Simulation summary

* AlGaP2 in P-4m2, 2 + 2 superlattice: PET-OMat-S+D3(BJ) (machine-learned potential) mean lattice thermal conductivity at 300 K 42.07 W/(m K), lattice thermal conductivity across the c axis at 300 K 47.50 W/(m K), lattice thermal conductivity along the c axis at 300 K 31.19 W/(m K), mean lattice thermal conductivity at 300 K with a single isotope of each element 43.22 W/(m K)